Cr1 Li2 Se4 Ti1 (P2/m, No. 10) | r²SCAN | crystal density 4.733 g cm⁻³ | ⟨dNN⟩ 2.619 Å | unit-cell parameter a 6.467 Å | unit cell dimension b 3.711 Å | c-axis lattice parameter 6.632 Å | β (conventional cell) 108.7 degrees
Fe1 Zr2 (I4/mmm, No. 139) | GGA-PBEsol | crystal density 7.532 g cm⁻³ | ⟨dNN⟩ 2.725 Å | unit-cell parameter a 3.181 Å | c-axis lattice parameter 10.39 Å | average distance from Zr to its 14 nearest neighbors 3.050 Å
Cu2 Sn1 (Pnma, No. 62) | GGA-PBEsol | crystal density 8.796 g cm⁻³ | ⟨dNN⟩ 2.595 Å | unit-cell parameter a 6.377 Å | unit cell dimension b 3.741 Å | c-axis lattice parameter 7.781 Å | average distance from Sn to its 12 nearest neighbors 2.875 Å
Sr4GeSi3 (Pmm2) | r²SCAN | crystal density 3.768 g cm⁻³ | ⟨dNN⟩ 2.896 Å | unit-cell parameter a 4.085 Å | unit cell dimension b 4.827 Å | c-axis lattice parameter 11.34 Å | average distance from Sr to its 7 nearest neighbors 3.301 Å
Nb3 S1 (Pm-3n, No. 223) | r²SCAN | crystal density 7.995 g cm⁻³ | ⟨dNN⟩ 2.602 Å | unit-cell parameter a 5.054 Å | average distance from S to its 12 nearest neighbors 2.825 Å
Ag3 Cu2 Zr1 (Imm2, No. 44) | r²SCAN | crystal density 9.284 g cm⁻³ | ⟨dNN⟩ 2.673 Å | unit-cell parameter a 5.053 Å | unit cell dimension b 5.334 Å | c-axis lattice parameter 7.193 Å | average distance from Zr to its 16 nearest neighbors 3.059 Å
Dy1 Gd1 H6 (P-6m2, No. 187), 1 + 1 superlattice | GGA-PBEsol | crystal density 7.158 g cm⁻³ | ⟨dNN⟩ 2.067 Å | unit-cell parameter a 3.650 Å | c-axis lattice parameter 6.551 Å | average distance from Gd to its 11 nearest neighbors 2.266 Å | average distance from Dy to its 11 nearest neighbors 2.257 Å
wurtzite-derived Mg2SbN3 | HSE | crystal density 4.374 g cm⁻³ | ⟨dNN⟩ 2.002 Å | unit-cell parameter a 10.25 Å | unit cell dimension b 5.891 Å | c-axis lattice parameter 5.341 Å | average distance from Mg to its 4 nearest neighbors 2.099 Å
Mg3 S1 Se1 Te2 Zn1 (Pm, No. 6), 2 + 2 superlattice | HSE | crystal density 3.758 g cm⁻³ | ⟨dNN⟩ 2.547 Å | unit-cell parameter a 6.039 Å | unit cell dimension b 4.273 Å | c-axis lattice parameter 17.28 Å | β (conventional cell) 90.00 degrees
As1 Ca2 P1 Pb2 (P4mm, No. 99) | r²SCAN | crystal density 5.901 g cm⁻³ | ⟨dNN⟩ 2.710 Å | unit-cell parameter a 4.281 Å | c-axis lattice parameter 9.218 Å | mean nearest-neighbor distance dNN(Pb) 2.606 Å
Cu1 Ga1 Zr1 (P6_3/mmc, No. 194) | r²SCAN | crystal density 7.546 g cm⁻³ | ⟨dNN⟩ 2.587 Å | unit-cell parameter a 4.198 Å | c-axis lattice parameter 6.475 Å | average distance from Zr to its 14 nearest neighbors 2.961 Å
Ag4 Pb2 S3 Se3 (Cm, No. 8), 2 + 2 superlattice | GGA-PBEsol | crystal density 6.237 g cm⁻³ | ⟨dNN⟩ 2.528 Å | unit-cell parameter a 7.214 Å | unit cell dimension b 12.61 Å | c-axis lattice parameter 13.80 Å | β (conventional cell) 90.17 degrees
C2 Ga1 Hf4 In1 (P-3m1, No. 164), 3 + 3 superlattice | r²SCAN | crystal density 11.37 g cm⁻³ | ⟨dNN⟩ 2.456 Å | unit-cell parameter a 3.297 Å | c-axis lattice parameter 42.95 Å | average distance from Ga to its 12 nearest neighbors 3.106 Å | average distance from In to its 12 nearest neighbors 3.211 Å
ordered LuSb0.5As0.5 (R-3m, No. 166) | r²SCAN | crystal density 8.963 g cm⁻³ | ⟨dNN⟩ 2.903 Å | unit-cell parameter a 4.135 Å | c-axis lattice parameter 20.52 Å | average distance from As to its 6 nearest neighbors 2.867 Å
Rb1 Sc1 Se2 (R3m, No. 160) | HSE | crystal density 4.324 g cm⁻³ | ⟨dNN⟩ 2.903 Å | unit-cell parameter a 4.007 Å | c-axis lattice parameter 23.89 Å | average distance from Se to its 3 nearest neighbors 2.745 Å
C2 Cs1 N2 Rb1 (Pc, No. 7), 2 + 2 superlattice | HSE | crystal density 3.058 g cm⁻³ | ⟨dNN⟩ 1.830 Å | unit-cell parameter a 4.196 Å | unit cell dimension b 11.51 Å | c-axis lattice parameter 6.097 Å | β (conventional cell) 94.25 degrees
Fe2 Mo1 Pt4 W1 (P4/mmm, No. 123), 2 + 2 superlattice | GGA-PBEsol | crystal density 17.11 g cm⁻³ | ⟨dNN⟩ 2.688 Å | unit-cell parameter a 2.712 Å | c-axis lattice parameter 30.92 Å | average distance from W to its 12 nearest neighbors 2.748 Å | average distance from Mo to its 12 nearest neighbors 2.746 Å
Co2 Cu1 (I4/mmm, No. 139) | GGA-PBEsol | crystal density 9.371 g cm⁻³ | ⟨dNN⟩ 2.410 Å | unit-cell parameter a 2.498 Å | c-axis lattice parameter 10.30 Å | average distance from Cu to its 12 nearest neighbors 2.509 Å
rock-salt silver monobromide (Fm-3m, No. 225) | GGA-PBEsol | crystal density 6.831 g cm⁻³ | ⟨dNN⟩ 2.837 Å | unit-cell parameter a 5.673 Å | average distance from Ag to its 6 nearest neighbors 2.837 Å [expt.: density = 6.477 g/cm³, a = 5.78 Å (cubic)]
Au1 C4 Cu1 Rb2 (P4/mmm, No. 123), 1 + 1 superlattice | r²SCAN | crystal density 3.894 g cm⁻³ | ⟨dNN⟩ 1.904 Å | unit-cell parameter a 4.497 Å | c-axis lattice parameter 10.11 Å | average distance from Cu to its 2 nearest neighbors 1.832 Å
Ge1 Pd1 Pt1 (P4/nmm, No. 129) | r²SCAN | crystal density 13.02 g cm⁻³ | ⟨dNN⟩ 2.443 Å | unit-cell parameter a 3.862 Å | c-axis lattice parameter 6.399 Å | average distance from Ge to its 9 nearest neighbors 2.649 Å
tetragonal zirconium oxide | HSE | crystal density 6.112 g cm⁻³ | ⟨dNN⟩ 2.069 Å | unit-cell parameter a 3.588 Å | c-axis lattice parameter 5.200 Å | average distance from Zr to its 7 nearest neighbors 2.204 Å [expt.: density = 6.1 g/cm³ (tetragonal), a = 5.11 Å (tetragonal, face-centred fluorite-type cell)]
Ge4 La2 Ni1 Pt1 (Amm2, No. 38), 1 + 1 superlattice | r²SCAN | crystal density 8.424 g cm⁻³ | ⟨dNN⟩ 2.624 Å | unit-cell parameter a 4.332 Å | unit cell dimension b 4.370 Å | c-axis lattice parameter 17.12 Å | average distance from Ni to its 5 nearest neighbors 2.413 Å
MoWFe6 (Amm2), 1 + 1 superlattice | r²SCAN (remark: doubtful) | crystal density 10.14 g cm⁻³ | ⟨dNN⟩ 2.506 Å | unit-cell parameter a 4.130 Å | unit cell dimension b 5.875 Å | c-axis lattice parameter 8.300 Å | average distance from Mo to its 14 nearest neighbors 2.717 Å